Ag5Cu3S4 (space group Pmm2) by r²SCANh → computed band gap 1.10 eV
TaRhSn (space group P-62m) by DFT (r2SCAN) → enthalpy of formation -0.23 eV per atom
lanthanum phosphide (LaP) (space group Cmcm, #63) by DFT (PBE) → enthalpy of formation -1.41 eV per atom; vs measured: LaP (NaCl type, Fm-3m): formation enthalpy -72.2 kcal/mol
CsCdAsS₃ (space group Ama2, #40) by DFT (r2SCAN) → enthalpy of formation -0.78 eV per atom
sodium cobalt oxide NaCo₂O₄ (space group Pmm2, #25) by r²SCAN+U → enthalpy of formation -1.31 eV per atom
KAgCl2 (space group P-3m1) by r²SCAN+rVV10 → density 3.63 g/cc, E_coh 3.11 eV per atom
potassium barium molybdenum oxide KBaMo₂O₆ (space group I4̄m2, #119) by r²SCAN+U → computed band gap 0.61 eV
Th-Co-Ni compound Th₂CoNi (space group Amm2, #38) by DFT (r2SCAN) → modulus of rigidity (G) 21 GPa, E-modulus 58 GPa
erbium cobalt boride ErCo₄B₄ (space group P4₂/nmc, #137) by DFT (PBE) → K_0 235 GPa
cesium telluride (Cs₂Te) (space group Pnma, #62) by DFT (PBE) → net spin moment 0.00 μ_B/atom
PtBr2 (space group R-3m) by r²SCAN+rVV10 → volume 25.3 Å³/atom
lithium yttrium vanadium oxide LiYVO₄ (space group P4/nmm, #129) by r²SCAN+U → enthalpy of formation -2.98 eV per atom